Within DFT-r2SCAN, chernovite (AsO4Y) is found to have a rms displacement along one axis at 0 K (Y) of 0.034 Å, a rms displacement along one axis at 0 K (As) of 0.033 Å and a rms displacement along one axis at 0 K (O) of 0.059 Å. Within DFT-r2SCAN, CaAu2O4 in I41/a (at 300 K) is found to have a median free path (heat carriers) of 71 nm, a median speed (heat carriers) of 2.5 km/s and a median lifetime (heat carriers) of 28 ps. N3Sr2Ta in C2/c was studied in DFT-r2SCAN, where its strongest infrared line equals 742 cm-1, its strongest infrared line's intensity equals 1556 km/mol, its total infrared intensity equals 6542 km/mol and its highest polar longitudinal frequency equals 966 cm-1. BaCoIrO6 in P312 was studied in r²SCAN+U, where its volume equals 14.1 Å³/atom. Within r²SCAN+rVV10, C15 Bi2K (remark: without LO-TO splitting) is found to have a highest zone-center phonon frequency of 100 cm-1. InO3Ta in C2/m was studied in DFT-r2SCAN, where its percent change of axes for 1 percent of volume (a) equals -0.04, its percent change of axes for 1 percent of volume (b) equals 0.21 and its percent change of axes for 1 percent of volume (c) equals 0.88. AgO in P21/c (at 300 K) was studied in DFT-r2SCAN, where its cubic forces at classical thermal displacements percent of harmonic equals 18, its four phonon percent of heat carrying phonons scattering equals 15 and its tunnelling percent of conductivity equals 2. YNi3AuB in P6/mmm was studied in DFT-r2SCAN, where its mean phonon frequency (Y) equals 135 cm-1, its mean phonon frequency (Ni) equals 197 cm-1, its mean phonon frequency (Au) equals 106 cm-1 and its mean phonon frequency (B) equals 538 cm-1.